Zr₅Si₃C (P6₃/mcm) / r2SCAN / atomic volume 17.3 Å3/atom
CICl₄ (I4/mmm) / r2SCAN+D4 / atomic volume 35.1 Å3/atom
V₃ScO₉ (R32) / r2SCAN / high-frequency dielectric constant 3.54 / minimum optical vibrational frequency 36 cm-1 / highest Γ-point phonon frequency including LO–TO splitting 1017 cm-1 / negative-permittivity bandwidth in the 770–1250 cm⁻¹ range 123 cm-1
Hf₃MgN₄ (Pm3̄m) / r2SCAN / theoretical bandgap energy 0.00 eV
Sn4O(PO4)2 (I-4) / HSE06 / theoretical lowest direct bandgap 3.58 eV
TaBa₂TlO₆ (R3̄) / r2SCAN / electronic contribution to the dielectric constant from r2SCAN 4.89
Hg₂BiCl₅ (Pmc2₁) / r2SCAN / atomic volume 32.3 Å3/atom
BaPbS2 (P4/mmm) / r2SCAN+rVV10 / calculated density 5.76 g/cm^3 / E_hull (compound itself excluded from the hull) 24 meV atom⁻¹ / energy of cohesion 4.41 eV atom⁻¹
MoTe₂ (R3m) / HSE06+D3 / static k value 17.9 [experiment: MoTe2 (2H, P63/mmc): static permittivity 22.3 (in the basal plane, infrared reflectivity)]
MnCrO3 (P-1) / r2SCAN+U / largest atomic magnetic moment 3.31 μ_B / magnetic polarization J 0.00 T
ZrScP₂ (R3̄m) / PBEsol / phonon-limited resistivity along the most conductive direction at room temperature 17.70 μΩ·cm / resistivity anisotropy ρ_max/ρ_min 1.07 / resistivity due to phonon scattering at 77 K, calculated with Ziman's formula 2.05 μΩ·cm / temperature coefficient of the phonon-limited resistivity at room temperature 0.39 % per K / Drude transport lifetime τtr at room temperature 9.7 fs / plasma frequency (PBEsol) 5.29 eV
WOBr₃ (P2₁/c) / HSE06 / theoretical lowest direct bandgap 1.25 eV
Sn₂InCuP₄ (I4̄), temperature: 300 / Boltzmann equation in PET-MAD, on a structure that the potential relaxed and DFT didn't / Tr(κL)/3 at room temperature (BTE, ML interatomic potential) 29.05 W m-1 K-1 / lattice contribution to the thermal conductivity at room temperature, maximum over all directions (Boltzmann transport, machine-learnt potential) 29.29 W m-1 K-1 / smallest principal value of the MLIP-based BTE lattice thermal conductivity tensor at room temperature 28.93 W m-1 K-1 / lattice thermal conductivity anisotropy ratio κ_max/κ_min at room temperature (BTE, machine-learned potential) 1.01 / direction-averaged LTC in the isotopically pure limit at room temperature (MLP-based phonon BTE) 30.91 W m-1 K-1 / mean relative phonon linewidth at room temperature (BTE, machine-learning potential) 0.6 %
YAgS2 (I41md) / r2SCAN+rVV10 / theoretical bandgap energy 1.28 eV
CaNi2SiP (I4mm) / phonons alone in r2SCAN, at 300 K / r2SCAN electron mean free path at room temperature 5.6 nm
CsI₂Br (R3m) / r2SCAN / net magnetic moment μ 0.00 μ_B/atom
Rh₃TlTe₂ (P6/mmm) / r2SCAN (remark: the magnetic order is undecided) / net magnetic moment μ 0.10 μ_B/atom
BiRbO₂ (C2/c) / HSE06 / formation energy from the elements -1.29 eV atom⁻¹
MgCs₂H₄ (Pnma) / r2SCAN+rVV10 / theoretical lowest direct bandgap 3.49 eV
ZrSe₂Cl₂ (C2/m) / r2SCAN+rVV10, averaged at 300 K / avg. mh* 1.31 m₀
PbNiCe (F4̄3m) / PBEsol / net magnetic moment μ 0.00 μ_B/atom
PtHgS₂ (P2₁/c) / HSE06 / formation energy from the elements -0.41 eV atom⁻¹
AgMg₂Li (Fm3̄m) / r2SCAN / r2SCAN resistivity of a square wire of width 8 nm at room temperature 15.6 μΩ·cm
TaNa₃O₄ (C2/m) / r2SCAN / formation energy from the elements -2.52 eV atom⁻¹